Simulation summary

At the r²SCAN+rVV10 level, R-3m Ba3P2O8(0001) on P42/mnm TiO2(101) shows a work of separation of 0.40 J/m², a shortest distance across of 2.98 Å and an interface dipole of -0.49 eV.

At the r²SCAN+rVV10 level, F-43m CdS(110) on Pm-3m BaZrO3(110) shows a work of separation of 1.18 J/m², a shortest distance across of 2.43 Å and an interface dipole of 0.95 eV.

At the r²SCAN+rVV10 level, F-43m InP(110) on F-43m GaSb(110) shows a work of separation of 1.52 J/m², a shortest distance across of 2.37 Å and an interface dipole of 0.08 eV.

According to r²SCAN+rVV10, Fddd TiGe2(010) on R-3 MgPdF6(0001) (remark: this method failed a lab check: work of separation) has a work of separation of 2.63 J/m².

At the r²SCAN+rVV10 level, I4/mmm Nd2O2Te(101) on Pbam Pb3O4(110) shows a work of separation of 0.76 J/m², a shortest distance across of 2.42 Å and an interface dipole of -0.93 eV.

According to r²SCAN+rVV10, WN(10-10) (P-6m2) on a W(100) (Im-3m) substrate has a work of separation of 4.11 J/m², a shortest distance across of 2.01 Å and a contact potential of 0.57 eV.

According to r²SCAN+rVV10, Ca4As2O(001) (I4/mmm) on a BPO4(100) (I-4) substrate has a work of separation of 0.34 J/m², a shortest distance across of 2.45 Å and an interface dipole of 0.48 eV.

At the r²SCAN+rVV10 level, PdSi(111) (MnP type) with a Cd(0001) overlayer shows a work of separation of 1.61 J/m², a contact angle of 0 degrees and a spacing of 1.81 Å.

At the r²SCAN+rVV10 level, Re(10-10) (P63/mmc) on a GeS(100) (Pnma) substrate (remark: this method failed a lab check: work of separation) shows a work of separation of 2.30 J/m².

At the r²SCAN+rVV10 level, Si-terminated RuSi(111) (caesium chloride type) with a Sn(100) overlayer shows a work of separation of 1.49 J/m², a work of adhesion (at most twice the metal's surface energy) of 1.19 J/m², a contact angle of 0 degrees and a spacing of 2.29 Å.

At the r²SCAN+rVV10 level, CaF2(110) (Fm-3m) on an InGaP2(112) (P-4m2) [zincblende (110)] substrate shows a work of separation of 0.85 J/m², a shortest distance across of 1.99 Å and an interface dipole of -2.15 eV.

At the r²SCAN+rVV10 level, ZrGe2(021) (Cmcm) on a Co2Si(101) (Pnma) substrate shows a work of separation of 3.47 J/m², a shortest distance across of 2.25 Å and a contact potential of -0.29 eV.